{"compound": "Ca4Au3Sn", "space_group": "R-3m", "method": "DFT-r2SCAN", "CIE L*": 86, "a*": -3, "CIE 1976 b* coordinate": 23, "CIELAB chroma": 23}
{"compound": "La2Mg2Ru", "space_group": "I4/mmm", "method": "DFT-r2SCAN", "CIE L*": 82, "a*": -1, "CIE 1976 b* coordinate": 3, "CIELAB chroma": 3}
{"compound": "SrAu5", "space_group": "P6/mmm", "method": "DFT-r2SCAN", "CIE L*": 82, "a*": 5, "CIE 1976 b* coordinate": 11, "CIELAB chroma": 12}
{"compound": "Ti4CuZn", "space_group": "P4/mmm", "method": "DFT-r2SCAN", "CIE L*": 81, "a*": -2, "CIE 1976 b* coordinate": 4, "CIELAB chroma": 4}